Simulation summary

At the r²SCAN+rVV10 level, the band of the Si-O stretch of OH bonded to Si (mixed with the motion of the slab's own bonds; 2 modes per cell) at the reacting site after the step O-H* + HfBr4 → O-HfBr3* + HBr on α-cristobalite SiO2(101) with 4.9 single silanols per nm² (1.6 nm² cell) (remark: not checked against measurements; the product may have lower forms) shows an IR intensity per cell from the dynamic dipole normal to the surface of 41 km/mol.

At the PBEsol level, the band of the umbrella of CH3 bonded to N (4 modes per cell) at the reacting site after the step Hf(NEtMe)4 → Hf(NEtMe)3* + NEtMe* on bare β-Si3N4(0001) (1.5 nm² cell) (remark: not checked against measurements; the product may have lower forms) shows an IR intensity per cell from the dynamic dipole normal to the surface of 6.6 km/mol.

At the PBEsol level, the band of the O-H stretch of OH bonded to two Hf (one mode per cell) at the reacting site before the step O-H* + SiMe3(NMe2) → O-SiMe3* + HNMe2 on hydroxylated monoclinic HfO2(001), with 7.6 bridging OH per nm² (1.1 nm² cell) (remark: not checked against measurements) shows an IR intensity per cell from the dynamic dipole normal to the surface of 10 km/mol.

According to PBEsol, the band of the symmetric Si-Cl stretch of Cl bonded to Si (one mode per cell) at the reacting site after the step SiH2Cl2(g) → SiHCl2* + H* (at neighbouring atoms of two dimers in one row (bare Ge and bare Ge)) on clean, 2×1-reconstructed (001) face of silicon (slab model with a cell area of 2.4 nm²) (remark: not checked against measurements; the product may have lower forms) has an IR intensity per cell from the dynamic dipole normal to the surface of 16 km/mol.

At the PBEsol level, the band of the umbrella of CH3 bonded to Si (3 modes per cell) at the reacting site after the step O-H* + SiMe3(NMe2) → O-SiMe3* + HNMe2 on Ge(100)-(2×1), with one OH and one H on each dimer, and every OH on the same side of the row (1.3 nm² cell) (remark: not checked against measurements; the product may have lower forms; rough, from few k-points) shows a total in-plane IR intensity per cell (both components added) of 110 km/mol.

According to PBEsol, the band of the umbrella of GeH3 bonded to Si (one mode per cell) at the reacting site after the step GeH4(g) → GeH3* + H* (at the two atoms of one dimer (bare Si and bare Si)) on clean Si0.5Ge0.5(001)-2×1 (slab model with a cell area of 2.5 nm²) (remark: not checked against measurements; the product may have lower forms; rough, from few k-points) has a total in-plane IR intensity per cell (both components added) of 130 km/mol.

According to rev-vdW-DF2, the band of the O-H stretch of weakly hydrogen-bonded OH bonded to two Al (mixed with the O-H stretch of hydrogen-bonded OH bonded to two Al; one mode per cell) at the reacting site after the step O-H* + SiMe3Cl → O-SiMe3* + HCl on (0001)-oriented α-Al2O3 with a hydroxylated surface (15.3 bridging OH sites/nm²) (slab model with a cell area of 1.4 nm²) (remark: not checked against measurements; the product may have lower forms) has an IR intensity per cell from the dynamic dipole normal to the surface of 68 km/mol.

According to rev-vdW-DF2, the band of the antisymmetric N-H stretch of NH2 bonded to two Mo (one mode per cell) at the reacting site after the step NH3 → NH2* + H* (NH3 dissociates at a bond to H) on clean Mo(110) (slab model with a cell area of 1.1 nm²) (remark: not checked against measurements; the product may have lower forms) has an IR intensity per cell from the dynamic dipole normal to the surface of 0.0 km/mol.

At the r²SCAN+rVV10 level, the band of the twist of CH2 bonded to C and N (3 modes per cell) at the reacting site after the step N-H* + Hf(NEtMe)4 → N-Hf(NEtMe)3* + HNEtMe on AlN(10-10), with one NH2 on each top Al and one H on each top N (0.9 nm² cell) (remark: not checked against measurements; noisy force constants; the product may have lower forms) shows an IR intensity per cell from the dynamic dipole normal to the surface of 3.4 km/mol.